| Compound | Case | Method | Remark | Result |
|---|---|---|---|---|
| N dangling bond (backed by three Ga) with added H near the interface of SiO2 on the polar faces of GaN | 1.1 Å inside GaN from interface 2, SiO$_{2}$/GaN on the (000$\bar{1}$) N face | r2SCAN meta-GGA | one site in one model; a lower structure may be missing; not checked against measurements | binding energy (positive if bound) relative to interstitial H 4.8 Å into the GaN (Fermi level at the VBM of GaN) 2.48 eV; binding energy (positive if bound) relative to interstitial H 4.8 Å into the GaN (Fermi level at mid-gap of GaN) 3.67 eV; binding energy (positive if bound) relative to interstitial H 4.8 Å into the GaN (Fermi level at the CBM of GaN) 3.40 eV |
| amorphous mixed oxide of indium, gallium and zinc in the atomic proportions 4:1:1 | Zn atom (bonded to 4 O at 1.90 to 2.39 Å), non-defective cell, melt-quench realization 1 | LAK on r2SCAN geometries | such values missed their lab check; a learned potential made the glass | ⁶⁷Zn quadrupolar coupling constant C_Q 33.7 MHz |